Calculated properties

Within HSE06 on r2SCAN geometries, an O atom (neighbours In at 2.09 Å (which has 6 O), In at 2.11 Å (3 O), In at 2.12 Å (5 O); 3.29 Å from the defect) at an O vacancy holding one H (charge 0; as H on metal; the missing O was bonded to 1 In and 2 Zn; nearest metals Zn at 1.6 Å, Zn at 2.0 Å, In at 2.1 Å, Zn at 3.8 Å and In at 4.0 Å) in low-density a-InGaZnO4 model with ρ = 5.24 g·cm⁻³ (remark: a learned potential made the glass; it may ionize in a larger cell; this form is never the stable one in HSE06) is found to have a s contribution to the local spin moment in the PAW sphere of 0.011 electrons and a p-orbital spin population in the atom's PAW sphere of 0.052 electrons.